## CaSnZr2S6 in P4/mmm
PBE results
harmonic mean of the directional hole effective masses: 0.689 m0

## trigonal Ta3Co2NiSi3 in P3m1
LDA results
DOS near EF (about ±0.2 eV): 0.418 states/eV per atom